rhombohedral SnSi4 in R-3m, No. 166, -1.2% isotropic strain within the (10-10) plane
functional: revPBE
remark: doubtful: so small a gap may close between the k-points
computed energy band gap: 0.1 eV

τ-MnAl in P4/mmm
functional: GGA-PBEsol
atomic volume: 13 Å^3/atom

tetragonal HfGeZrTiO8 in I-4, No. 82, +1.6% isotropic strain within the (001) plane
functional: r²SCAN
cell length a: 4.987 Å
lattice parameter c: 10.35 Å
ρ: 6.687 g/cm^3
⟨dNN⟩: 1.882 Å
d_min(Ti–first shell): 1.868 Å
largest Ti–ligand distance in the first coordination shell: 1.868 Å

hexagonal NbB2, +1.5% axial strain in the [1-100] direction
functional: GGA-PBE
D(E) averaged from about 0.2 eV below to about 0.2 eV above EF: 0.337 states/eV per atom
mean carrier speed at the Fermi energy: 8.113 10⁵ m/s
strain energy Es: 3.297 meV/atom
stress along the uniaxial loading direction (positive for tension): 7.372 GPa